| crystal | system | method | remark | result |
|---|---|---|---|---|
| bare Cu(111) | one impact of a neutral 50 eV Ar atom, incident at 55° from the normal, on a line that passes 1.26 Å from Cu at the top and 0.38 Å from Cu at the top, slab at 0 K, depths below the host's highest atom, negative above it | r2SCAN molecular dynamics | one trajectory, not a mean | E_kin of the projectile at 26.1 fs 44.40 eV; E_kin of the projectile at 30.7 fs 38.39 eV; E_kin of the projectile at 41.4 fs 29.51 eV; E_kin of the projectile at 56.2 fs 33.22 eV; E_kin of the projectile at 71.5 fs 33.69 eV; E_kin of the projectile at 86.8 fs 33.72 eV |
| Si(100)-(2×1), with one F on each dimer atom | one impact of a neutral 75 eV Ar atom, incident along the normal, aimed at a point 0.1 Å from the highest atom, which is F, on a line that passes 0.11 Å from F 1.5 Å above the top and 0.60 Å from Si at the top, slab at 0 K, depths below the host's highest atom, negative above it | r2SCAN molecular dynamics | one trajectory, not a mean | E_kin of the projectile at 0.7 fs 75.01 eV; E_kin of the projectile at 4.1 fs 74.85 eV; E_kin of the projectile at 7.5 fs 72.78 eV; E_kin of the projectile at 11.1 fs 58.15 eV; E_kin of the projectile at 14.5 fs 27.63 eV; E_kin of the projectile at 16.4 fs 14.68 eV |
| structurally reorganized variant of NH2- and NH-bearing amorphous Si3N4 | one impact of a neutral 25 eV Cl atom, perpendicular impact on a slab at 0 K, lateral offsets of 1.12 Å from N lying 4.2 Å below the uppermost host atom and 0.41 Å from Si lying 5.2 Å below it, depth negative above that atom | r2SCAN molecular dynamics | one trajectory, not a mean; a learned potential made the glass | E_kin of the projectile at 0.8 fs 25.55 eV; E_kin of the projectile at 6.1 fs 25.64 eV; E_kin of the projectile at 11.4 fs 25.63 eV; E_kin of the projectile at 16.8 fs 25.45 eV; E_kin of the projectile at 22.1 fs 25.27 eV; E_kin of the projectile at 27.5 fs 24.83 eV |
| fluorinated (-111) facet of m-HfO2 carrying 18.3 F per nm² | one impact of a neutral 50 eV Ar atom, normal incidence (polar angle 0°), impact parameter 0.1 Å to the highest atom (F), 0.08 Å to F 1.8 Å above the top and 0.69 Å to Hf at the top, slab temperature 0 K, depths below the host's topmost atom, negative above | r2SCAN molecular dynamics | one trajectory, not a mean | E_kin of the projectile at 63.2 fs 0.13 eV; E_kin of the projectile at 104.9 fs 0.20 eV; E_kin of the projectile at 145.1 fs 0.21 eV; E_kin of the projectile at 187.1 fs 0.20 eV |
| α-cristobalite SiO2(101) with 4.9 Cl per nm² | one impact of a neutral 25 eV Ar atom, incident along the normal, aimed at a point 0.1 Å from the highest Si atom, on a line that passes 0.79 Å from Cl 1.9 Å above the top and 0.10 Å from Si at the top, slab at 0 K, depths below the host's highest atom, negative above it | r2SCAN molecular dynamics | one trajectory, not a mean | E_kin of the projectile at 40.1 fs 6.74 eV; E_kin of the projectile at 51 fs 6.33 eV; E_kin of the projectile at 74.7 fs 5.59 eV; E_kin of the projectile at 131 fs 0.41 eV; E_kin of the projectile at 242 fs 0.61 eV; E_kin of the projectile at 315.5 fs 0.61 eV |